Simulation summary

We ran rev-vdW-DF2 on the surface reaction CH3C(C)CHCCH3(ads) + O(ads) → CH3C(C)CHCCH2(ads) + OH(ads) on Ru(0001) (remark: this method missed its lab check) and found that its activation energy relative to the separately adsorbed reactants is 1.40 eV. We ran r²SCAN+rVV10//rev-vdW-DF2 on the reaction Mo(Cp)* + H* → Mo* + CpH* on Mo(321) (remark: the same calculation in rev-vdW-DF2 missed its lab check; the saddle is only one stage's, and another may be higher; DFT didn't follow the whole path) and found that its activation energy relative to the separately adsorbed reactants is 1.88 eV.